DFT results

crystal	system	functional	remark	activation volume for migration (positive when the barrier increases with pressure) [Å^3]	rate of change of the diffusion barrier with equibiaxial tensile strain in the (001) plane [meV/%]	lowest (signed) strain coefficient of the migration energy among orientations, under uniaxial tension along [100] [meV/%]	max. dE_m/dε over orientations (uniaxial stress ∥ [100], tensile ε > 0) [meV/%]
bromellite (beryllium oxide)	Zn diffusing interstitially, path: the lowest for long-range travel within one plane, charge 0	HSE06	a rival form or path lies close; not checked against measurements	1.9	30	-21	31